With DFT (PBEsol), we obtain for Cs2CuAuCl2Br4 (I4/mmm) a volume of 30.1 Å³ per atom.
With OFR2, we obtain for Ag1 Cu1 (No. 123) (uniaxial [110] strain of -2.25%) a volume of 14.1 Å³ per atom.